DFT results

Q: What does transition-state theory on ωB97M-V//PBE0-D3(BJ) give for the gas-phase reaction GeMe3(tBu) → GeHMe3 + Me2C=CH2 (remark: not checked against measurements)?
A: The log10 k_uni (s⁻¹) in the high-pressure limit at 200 °C is -30.6, the log10 k_uni (s⁻¹) in the high-pressure limit at 300 °C is -22.8 and the log10 k_uni (s⁻¹) in the high-pressure limit at 400 °C is -17.3.

Task: estimate the transition-state theory on CCSD(T)//PBE0-D3(BJ) result for the gas-phase reaction GaCl2(NHiPr) → GaCl2(NH2) + propene (remark: not checked against measurements).
Answer: log10 k_uni (s⁻¹) in the high-pressure limit at 200 °C -20.9, log10 k_uni (s⁻¹) in the high-pressure limit at 300 °C -14.9 and log10 k_uni (s⁻¹) in the high-pressure limit at 400 °C -10.6

Q: What does transition-state theory on ωB97M-V//PBE0-D3(BJ) give for the gas-phase reaction Sn(NEt2)4 → Sn(NHEt)(NEt2)3 + C2H4 (remark: not checked against measurements)?
A: The log10 k_uni (s⁻¹) in the high-pressure limit at 200 °C is -15.9, the log10 k_uni (s⁻¹) in the high-pressure limit at 300 °C is -10.8 and the log10 k_uni (s⁻¹) in the high-pressure limit at 400 °C is -7.1.

Task: estimate the transition-state theory on ωB97M-V//PBE0-D3(BJ) result for the gas-phase reaction As(NEt2)3 → As(NHEt)(NEt2)2 + C2H4 (remark: not checked against measurements).
Answer: log10 k_uni (s⁻¹) in the high-pressure limit at 200 °C -16.2, log10 k_uni (s⁻¹) in the high-pressure limit at 300 °C -11.0 and log10 k_uni (s⁻¹) in the high-pressure limit at 400 °C -7.4

Task: estimate the transition-state theory on PBE0-D3(BJ) result for the gas-phase reaction Ti(nPr)(OMe)3 → TiH(OMe)3 + propene (remark: not checked against measurements).
Answer: log10 k_uni (s⁻¹) in the high-pressure limit at 200 °C -4.0, log10 k_uni (s⁻¹) in the high-pressure limit at 300 °C -1.0 and log10 k_uni (s⁻¹) in the high-pressure limit at 400 °C 1.1

Q: What does transition-state theory on ωB97M-V//PBE0-D3(BJ) give for the gas-phase reaction Zr(nPr)(NMe2)3 → ZrH(NMe2)3 + propene (remark: not checked against measurements)?
A: The log10 k_uni (s⁻¹) in the high-pressure limit at 200 °C is -1.6, the log10 k_uni (s⁻¹) in the high-pressure limit at 300 °C is 1.0 and the log10 k_uni (s⁻¹) in the high-pressure limit at 400 °C is 2.8.

Task: estimate the transition-state theory on ωB97M(2)//PBE0-D3(BJ) result for the gas-phase reaction SnMe3(NiPr2) → SnMe3(NHiPr) + propene (remark: not checked against measurements).
Answer: log10 k_uni (s⁻¹) in the high-pressure limit at 200 °C -15.3, log10 k_uni (s⁻¹) in the high-pressure limit at 300 °C -10.4 and log10 k_uni (s⁻¹) in the high-pressure limit at 400 °C -6.8

Q: What does transition-state theory on ωB97M(2)//PBE0-D3(BJ) give for the gas-phase reaction WO2HBr → WO2 + HBr (remark: not checked against measurements; the saddle lies below the separated products)?
A: The log10 k_uni (s⁻¹) in the high-pressure limit at 200 °C is -24.9, the log10 k_uni (s⁻¹) in the high-pressure limit at 300 °C is -17.6 and the log10 k_uni (s⁻¹) in the high-pressure limit at 400 °C is -12.6.